When Lu₂AuO₂ (I4/mmm) is calculated with DFT (PBEsol), the in-plane ρλ product is 14.42 10⁻¹⁶ Ω m², the νH is 0.321, the aggregate compressional wave velocity VP is 3.649 km/s, the polycrystalline transverse sound velocity is 1.873 km/s and the Debye temperature from elastic constants is 246.8 K.

We ran DFT (r2SCAN) on AgHg₂GaTe₄ (I-42m) and found that its cell parameter a is 6.462 Å, its c-axis length is 12.66 Å, its ρ is 6.843 g/cm³, its mean distance to the closest neighbouring atom is 2.714 Å, its shortest center-to-vertex distance in the Te coordination polyhedron is 2.646 Å and its d_max from Te to its first coordination shell is 2.840 Å.

We ran hybrid DFT (HSE06) on MgZn3S3Te (Pmn21) and found that its ρ is 4.056 g/cm³, its mean distance to the closest neighbouring atom is 2.407 Å, its cell parameter a is 8.048 Å, its unit-cell edge length b is 6.892 Å, its c-axis length is 6.558 Å and its average Zn-site bond length (4 nearest neighbors) is 2.434 Å.

We ran DFT (PBEsol) on YSi2 (P6/mmm) (+3.6% uniaxial strain along [1-100]) and found that its lowest ω_opt(Γ) (< 0 if imaginary) is 138.8 cm^-1.

When Ga₃AlAsSb₃ (P3m1) (-1% uniaxial strain along [11-20]) is calculated with hybrid DFT (HSE06), the strain-induced change in total energy is 0.795 meV atom⁻¹ and the uniaxial stress (tension positive) is -0.941 GPa.

We ran hybrid DFT (HSE06) on K₃NaH₂O₂Cl₂ (Pm) and found that its me* is 0.46 m_e.

When MgZnO2 (R-3m) is calculated with DFT (PBEsol), the average volume per atom is 9.5 A^3/atom.

We ran HSEsol on Ga2AlBN4 (P-42m) and found that its calculated band gap is 4.23 eV.

We ran v2-sregTM on La₂Ir₂Ni (Immm) and found that its calculated band gap is 0.00 eV.

We ran DFT (PBEsol) on Ga₃Al₂P₃Sb₂ (Imm2) and found that its me* is 0.38 m_e.

When GeGa2O4 (Ama2) (+2% biaxial strain in the (010) plane) is calculated with GFN1-xTB (tight binding), the strain-induced change in total energy is 5.343 meV atom⁻¹ and the average in-plane stress (tensile positive) is 2.694 GPa.

When KMnSe2 (I-4m2) is calculated with hybrid DFT (HSE06), the calculated band gap is 0.00 eV.